Computed values

r²SCAN+rVV10 run on a free-standing (111) film of 5 cation layers cut from polar orthorhombic (Pca21) ZrO2, polar axis c, with 3 HCl taken up on each face per 46 Å² cell (remark: not checked against measurements) finished: E(parent bulk) − E(monoclinic P21/c bulk) = 34.8 meV per cation
LDA on r²SCAN+rVV10 geometries run on Pca2_1 HfO2 (011) slab in vacuum (4 cation layers), bulk polarization along c, 1×2 supercell, transfer of 1 O²⁻ per 74 Å² cell to the positive termination from the negative one, polarity assigned as cleaved (remark: not checked against measurements) finished: E(parent bulk) − E(monoclinic P21/c bulk) = 48.6 meV per cation
LDA on r²SCAN+rVV10 geometries run on free-standing (001) slab of tetragonal (P42/nmc) Hf0.5Zr0.5O2 with 2 cation layers, indexed on a 3.6 × 3.6 × 5.2 Å cell, Hf and Zr in alternate planes, in-plane lattice relaxed, with areas as cut, bare, held to its symmetry (remark: not checked against measurements) finished: E(parent bulk) − E(monoclinic P21/c bulk) = 84.5 meV per cation